{"formula": "Ag3VSe4", "sg": "P-43m", "case": "element: Ag", "xc": "r2SCAN+rVV10, harmonic", "one-dimensional root-mean-square displacement of silver at 298 K from r2SCAN [angstrom]": 0.200}